First-principles data

formula & space group & theory & calculated band gap [eV] \\
\hline
CuBiO2 & Immm & HSE06 hybrid DFT & 1.65 \\
GaIn & Aem2 & DFT (PBE) & 0.00 \\